DFT results

O vacancy with added 2 F near the interface of SiO2 on Si0.5Ge0.5(001) strained to Si, z = 0.3 Å into Si0.5Ge0.5, with z = 0 at interface 1 by TASK (remark: one site in one model; shallow levels aren't counted) -> charge state stable throughout the band gap of Si0.5Ge0.5 0.00 e
interstitially incorporated O close to where the HfO2/SiO2 stack meets a strained Si0.5Ge0.5(001) layer pseudomorphic to Si, 6.7 Å into the Si0.5Ge0.5 from interface 1, the upper (001) face of Si0.5Ge0.5 against SiO2, bonded to 2 Si at charge 0 by HISS (remark: one site in one model; shallow levels aren't counted) -> charge state stable throughout the band gap of Si0.5Ge0.5 0.00 e
P on Si's site with added H near the interface of pseudomorphic Si0.5Ge0.5 on Si(001), 3.4 Å into the Si from interface 1 by HSE06 (remark: one site in one model; shallow levels aren't counted; the passivant doesn't stay bonded at the defect; its depth differs with its charge) -> charge state stable throughout the band gap of Si0.5Ge0.5 0.00 e